Calculated properties

- SnGeO$_4$ [Pmn2$_1$], uniaxial [100] strain of +0.5%: rigid-ion Morse (force field) mean atomic volume 11 Å^3/atom
- AlIn$_3$N$_4$ [Cm]: GFN1-xTB (tight binding) mean atomic volume 16 Å^3/atom
- PdZrP2 [P4/nmm]: DFT (PBE) mean atomic volume 16 Å^3/atom
- InScAl2Sb4 [Pmm2]: DFT (PBEsol) mean atomic volume 32 Å^3/atom